DFT (PBEsol) run on W₂MoSi₆ in C2/m, monoclinic, silicon-site nickel (NiSi) (next to 2 Mo, 5 Si and 3 W), 1 in 30 finished: substitutional energy = 1.56 eV
PET-OMat-S (machine-learned potential) run on wurtzite cadmium selenide in P6₃mc, hexagonal, selenium-site tellurium (TeSe), 1 in 18 finished: substitutional energy = 0.41 eV